Simulation summary

| compound | method | remark | activation energy (Ea) relative to the adsorbed reactant state [eV] |
|---|---|---|---|
| Rh(C2H5)(CO)2* fragmentation step giving Rh(CO)2* + C2H5* on an Rh(111) slab | optB88-vdW//rev-vdW-DF2 | the same calculation in rev-vdW-DF2 missed its lab check | 0.45 |